## 4H-SiC, chlorine replacing carbon paired with a silicon-site vacancy, 4H polytype, charge +1, spin 1, on the hexagonal site of Si and the quasi-cubic site of C, about Cs symmetry, nucleus: C with 3 Si at 1.82 to 1.83 Å, 3.33 Å from the atom with the most spin
DD-PBE0 on HSE06 geometries results
carbon-13 contact hyperfine coupling: 51.8 MHz
¹³C anisotropic hyperfine parameter b (A∥ = a + 2b): 19.0 MHz
∫(ρ↑ − ρ↓) dV over the atom's Voronoi cell: 0.438 electrons